| Crystal | Case | Theory | Remark | Energy referenced to the AbA Ba stacking configuration [meV per unit cell] | Interlayer distance between facing atomic planes [Å] |
|---|---|---|---|---|---|
| bilayer of boron phosphide on WSSe (S-W-Se from the bottom) midway between AbA Ba and AbA Cb stacking | anion positions in capital letters, lowest plane first, strained to remove the lattice mismatch | rev-vdW-DF2 | not checked against measurements; sensitive to the choice of valence shells | -3.61 | 3.522 |